HSE06-D3(BJ)//r2SCAN+rVV10 gives the reaction Zr* + 4 F* + CH4(g) → Zr vacancy + ZrF3(CH3)(g) + HF(g) at a top Zr atom (originally bonded to 6 F) on non-crystalline ZrF<sub>4</sub> (surface area of 1.39 nm² per cell) (remark: r2SCAN+rVV10 missed its lab check on which materials etch; one site of one small amorphous model) a total reaction energy per atom removed of 4.99 eV.

HSE06-D3(BJ)//r2SCAN+rVV10 predicts that the reaction CH3* + H* → CH4(g) (recombinative desorption) at two neighbouring rebonded atoms at a step's foot (Si-CH3 and Si-H) on otherwise clean Si(001)-2×1 with rebonded SB steps (4.73 nm² cell) (remark: not checked against measurements; other bonds change too; the steps were kept buckled, though a level form with spins is lower in some methods) has a ΔE<sub>des</sub> of the gaseous product of 0.22 eV.

PBEsol + transition-state theory with r2SCAN vibrations gives an extra Si atom adsorbed on the terminating Si layer of MnP-type RhSi(001) (unreconstructed, termination with the lowest surface energy) (remark: the same calculation in r2SCAN missed its lab check on pure metals' adatoms; its lowest form is Si vacancy plus 2 × Si adatom; a lower path may exist; a lower form of the defect may exist; this ideal face wouldn't be stable in equilibrium) a log10 of the defect diffusivity perpendicular to [010] in cm²/s at 300 °C of -12.2.

rev-vdW-DF2 on r2SCAN+rVV10 geometries predicts that Ga single atom on free-standing graphene with a V_C defect whose 3 nearest-neighbour atoms are substituted by N (remark: not checked against measurements; leaving the opening costs more) has a penetration barrier through the sheet from the landing site of 3.36 eV.

HSE06 ΔSCF on r2SCAN+rVV10 geometries predicts that a C atom (in C2H5; bonded to 3 H and C; one of 2 alike) of reacted AlEt3 (split into C2H5Al (on O) and 2 × C2H5 (on Al)) on clean (0001)-oriented α-Al<sub>2</sub>O<sub>3</sub> surface (adsorbed at an areal density of 0.73/nm²) (remark: not checked against measurements; other products may be lower) has a ΔBE(C 1s) vs. C bonded to 3 H and C in AlEt3(g) of -1.65 eV.

r2SCAN+rVV10 gives the etch step (*O)SiF3 + COF2(g) → *OCOF + SiF4(g) (COF2 breaking the last Si-O back bond; once the site has reacted with 1 HF) on α-quartz SiO<sub>2</sub>(0001) surface with 9.7 geminal OH groups per nm² (simulation cell of 1.44 nm²) (remark: this method missed its lab check on barriers; includes a rearrangement after desorption) an overall E<sub>a</sub> (max. rise from any state to a later one, incl. desorption) of 2.68 eV.

r2SCAN+rVV10 gives an F atom (bonded to C) of intact adsorbed CF on bare (110) face of RuAl (adsorbed at an areal density of 1.00/nm²) (remark: at best metastable, as a reacted form is lower) a F-C bond distance of 1.33 Å and a Δz above the uppermost heavy atom of the adsorbate-free surface of 2.6 Å.

optB86b-vdW gives a bilayer of MoSSe (Se-Mo-S from the bottom) on MoSSe (S-Mo-Se from the bottom) in AbA CbC stacking (site order: bottom to top, uppercase = anion) (remark: not checked against measurements) an interlayer C-mode frequency (rigid-layer approximation) of 11.5 1/cm and an interlayer breathing mode frequency in the rigid-layer approximation of 29.2 1/cm.

HSE predicts that a substitutional Ti impurity at the Mo site (Ti<sub>Mo</sub>) in 2H-molybdenum diselenide (P6<sub>3</sub>/mmc, No. 194) (each chemical potential set to the energy per atom of the pure element) (remark: a lower state may be missing; a hybrid suits this metal reservoir poorly; not checked against measurements) has a formation energy (charge 0, Fermi level at VBM) of -0.48 eV.

PBE0-D3(BJ)//ωB97X-D3(BJ) predicts that gaseous VO(OH)2⁻ (triplet, anion of: dihydroxooxovanadium) (remark: the singlet is spin-contaminated, so the true gap may differ much) has a ΔE<sub>elec</sub>(singlet − triplet) of 0.24 eV.

HSE06 on r2SCAN+rVV10 geometries predicts that orthorhombic Pca2_1 ZrO<sub>2</sub> with Al and Sc on 3.12% and 3.12% of the cation sites and compensating V_O on 1.56% of the O sites (zero stress, single Zr<sub>30</sub>AlScO<sub>63</sub> SQS cell, homogeneous polarization switching with polar and spacer layers interchanged) (remark: not checked against measurements) has a polarization reversal barrier of 35.1 meV per formula unit.

rev-vdW-DF2 gives CH<sub>4</sub> on Rh(111) with 4.0 preadsorbed CH per nm² (in-plane cell area 1.01 nm²) a q<sub>Bader</sub>(ads) of -0.02 e, a ΔΦ (after minus before adsorption) of -0.03 eV and an upper end of the adsorbate's harmonic vibrational spectrum of 3049 1/cm.

r2SCAN+rVV10 gives orthorhombic Pca2_1 HfO<sub>2</sub> with Al and Sc on 3.12% and 3.12% of the cation sites and compensating V_O on 1.56% of the O sites (σ = 0, Hf<sub>30</sub>AlScO<sub>63</sub> SQS (one configuration), homogeneous P reversal through Pbcm, O anions traversing the metal planes) (remark: this method missed its lab check; real films switch at far lower fields) a homogeneous-switching coercive field from the path's steepest slope, forward of 18.8 MV/cm and an intrinsic coercive field from max. dE/dP along the path, backward switching of 15.5 MV/cm.

LAK predicts that tetragonal HfCuSi<sub>2</sub> (P4/nmm, No. 129) (r²SCAN geometry) has a ballistic-limit conductance per cross-sectional area, current crossing the (001) plane of 0.408 ×10¹⁵ S/m², a ballistic-limit conductance per cross-sectional area, current crossing the (100) plane of 0.569 ×10¹⁵ S/m², a ballistic-limit conductance per cross-sectional area, current crossing the (110) plane of 0.525 ×10¹⁵ S/m², a ballistic-limit conductance per cross-sectional area, current crossing the (101) plane of 0.557 ×10¹⁵ S/m² and a ballistic-limit conductance per cross-sectional area, current crossing the (111) plane of 0.526 ×10¹⁵ S/m².

r²SCAN gives Al on Ga's site next to a vacancy of Ga in InGaZnO4 (P2/m) (Ga and Zn ordered in rows, charge -3) (remark: such values missed their lab check) an O 1s XPS binding energy shift from the pristine host (initial-state approximation, one atom 3.1 Å away from the defect center) of -1.48 eV, an O 1s XPS binding energy shift from the pristine host (initial-state approximation, one atom 3.4 Å away from the defect center) of -1.02 eV and an O 1s XPS binding energy shift from the pristine host (initial-state approximation, one atom 3.7 Å away from the defect center) of -2.05 eV.

ωB97X-D3(BJ) predicts that the gas-phase ligand-exchange reaction SiHCl<sub>3</sub> + Al(CH<sub>3</sub>)<sub>3</sub> → SiCl<sub>3</sub>CH<sub>3</sub> + AlH(CH<sub>3</sub>)<sub>2</sub> has a newly formed Si–C bond distance in product 1 of 1.84 Å, a MBO of the newly formed Si–C bond in product 1 of 1.18, a Hirshfeld partial charge on the Si atom of the first product of 0.36 e, a length of the newly formed Al–H bond in the second product of 1.59 Å, a MBO(Al–H) for the new bond in the second product of 0.94 and an Al Hirshfeld charge (product 2) of 0.55 e.